The V_Te-V_Cd associate in zinc blende cadmium telluride [F-43m] (charge 0, atom: Te with 3 Cd at 2.77 to 2.79 Å, 2.5 Å from the defect) was studied in HSE06 ΔSCF on r2SCAN geometries (remark: such values missed their lab check, which had only other elements), where its Te 3d binding energy shift with respect to the pristine bulk equals -0.54 eV.